First-principles data

Compound	Space group	Functional	Remark	Formation enthalpy [eV/atom]
NiPtCuAl	F-43m, no. 216	PW91	-	-0.44
V<sub>2</sub>WMoS<sub>8</sub>	P-6m2, no. 187	PBE+D3(BJ)	-	-0.98
SnSi<sub>3</sub>C<sub>2</sub>Ge<sub>2</sub>	Cmm2, no. 35	r2SCAN meta-GGA	-	0.38
Sr2ZrSnO6	P4/mmm	DFT (PBE)	doubtful: it includes the strain energy of another functional's geometry	-2.73
PbGa<sub>4</sub>Te<sub>7</sub>	P-3m1, no. 164	PBE+D3(BJ)	-	-0.19
Zn4SSe2Te	Pmm2	MACE-MPA-0 (machine-learned potential)	-	-0.66
baddeleyite-type TaNO	-	TPSS	doubtful: it includes the strain energy of another functional's geometry	-1.92
Au<sub>3</sub>Cu<sub>5</sub>Sn<sub>8</sub>	Pm, no. 6	MACE-MPA-0 (machine-learned potential)	-	-0.09
Li<sub>2</sub>AgAl	Fm-3m, no. 225	vdW-DF2	-	-0.24
MgCdW<sub>2</sub>O<sub>8</sub>	P2, no. 3	DFT (PBEsol)	-	-2.20
CoTiSn	P63/mmc	DFT (PBE)	-	-0.31
HfSi<sub>3</sub>O<sub>8</sub>	P3m1, no. 156	RPBE	doubtful: it includes the strain energy of another functional's geometry	-2.69
AlBiSc2O6	R32	r2SCAN meta-GGA	doubtful: it includes the strain energy of another functional's geometry	-2.84
V4CN3	Pmmm	MACE-MPA-0 (machine-learned potential)	-	-0.91
PrNiAs	P6<sub>3</sub>/mmc, no. 194	DFT (PBE)	-	-1.02
MgCdHg<sub>2</sub>Se<sub>4</sub>	Pmm2, no. 25	DFT (PBEsol)	-	-0.57